- α-quartz GeO2 [P3121], Al on Ge's site next to interstitial H, in its lowest form at each charge: HSEsol (remark: not checked against measurements) lowest principal value of the elastic dipole (positive if it expands the crystal) (charge 0) -1.0 eV, middle principal value of the elastic dipole (positive if it expands the crystal) (charge 0) 1.0 eV, highest principal value of the elastic dipole (positive if it expands the crystal) (charge 0) 3.3 eV
- CuAu-I ordered InGaAs2 [P-4m2], Re on Ga's site, an ordered alloy, in its lowest form at each charge: DFT (r2SCAN) (remark: not checked against measurements) lowest principal value of the elastic dipole (positive if it expands the crystal) (charge +1, Fermi level at the valence band top) -1.0 eV, middle principal value of the elastic dipole (positive if it expands the crystal) (charge +1, Fermi level at the valence band top) 1.1 eV, highest principal value of the elastic dipole (positive if it expands the crystal) (charge +1, Fermi level at the valence band top) 1.1 eV
- cubic AsB, substitutional Ti impurity at the B site (Ti_B), lowest-energy configuration for each charge state: DD-r2SCAN (remark: not checked against measurements) lowest principal value of the elastic dipole (positive if it expands the crystal) (charge +1, Fermi level at the valence band top) -1.4 eV, middle principal value of the elastic dipole (positive if it expands the crystal) (charge +1, Fermi level at the valence band top) 20.5 eV, highest principal value of the elastic dipole (positive if it expands the crystal) (charge +1, Fermi level at the valence band top) 20.5 eV
- baddeleyite-type HfO2, substitutional Nb impurity at the Hf site adjacent to a substitutional Sn impurity at the Hf site (Nb_Hf–Sn_Hf), lowest-energy configuration for each charge state: DFT (r2SCAN) (remark: the supercell may bias an open shell's anisotropy; not checked against measurements) lowest principal value of the elastic dipole (positive if it expands the crystal) (charge 0) -2.8 eV, middle principal value of the elastic dipole (positive if it expands the crystal) (charge 0) -1.8 eV, highest principal value of the elastic dipole (positive if it expands the crystal) (charge 0) 1.2 eV